DFT results

With optB88-vdW, we obtain for ScGaN2 in R-3m a calculated smallest valence-to-conduction band gap at the same k-point of 2.640 eV.
Calculations on a 2D sheet of Bi2Se2Te with DFT (PBE) yield an electron affinity (EA) of 4.88 eV.
Calculations on Be4La2YScO10 in P1 (-2% uniaxial strain along [001]) with revPBE yield a calculated smallest valence-to-conduction band gap at the same k-point of 4.331 eV.
Calculations on ScGa3O6 in R3 (+2.25% uniaxial strain along [11-20]) with MACE-MPA-0 (machine-learned potential) yield a mean atomic volume of 10.6 Å³ per atom.
With DFT (PBE), we obtain for PrCoInSn3 in Cmmm a cell parameter a of 4.466 angstrom, a b-axis length of 29.65 angstrom and a lattice parameter c of 4.442 angstrom.
With DFT (PBE), we obtain for willemite-II Si3N4 in I-43d (biaxial ε∥ = -1.5%, (111) plane) a strain energy of 8.557 meV/atom and an average of the two in-plane principal stresses (tension taken as positive) of -9.331 GPa.
Calculations on tetragonal Sr2FeO2Br2 in I4/mmm with DFT (LDA) yield a net magnetization of 0.51 μ_B/atom.
With SCAN, we obtain for monoclinic PtNiSi2 in Pm a N(E) within ~0.4 eV of EF of 0.280 states/eV per atom.